Calculations on orthorhombic ScIr2AgB2 (space group Cmmm) with PBEsol yield an average DOS within approximately ±0.2 eV of the Fermi level of 0.458 states/eV per atom, a polycrystalline shear modulus in the Voigt-Reuss-Hill approximation of 89.85 GPa, a Hill-averaged Young's modulus of 233.8 GPa, a Poisson's ratio (Hill) of 0.301, a polycrystalline longitudinal sound velocity of 5.233 km/s and a speed of sound (shear waves, polycrystal) of 2.793 km/s.
Calculations on orthorhombic IrCoGeSi (space group Pmn21) (on the lattice of IrPdGeSi) with HISS+SOC yield an average DOS within approximately ±0.2 eV of the Fermi level of 0.393 states/eV per atom.
Calculations on tetragonal BaPtAl3 (space group I4mm) with HSE06 yield an average DOS within approximately ±0.2 eV of the Fermi level of 0.436 states/eV per atom.
With r²SCAN, we obtain for orthorhombic NbIrRhPt (space group Pmmm) an average DOS within approximately ±0.2 eV of the Fermi level of 0.596 states/eV per atom, an average band velocity magnitude at EF of 4.216 10⁵ m/s, a polarization-averaged intraband plasma energy of 4.953 eV and a bulk resistivity × MFP, directional mean of 10.23 10⁻¹⁶ Ω m².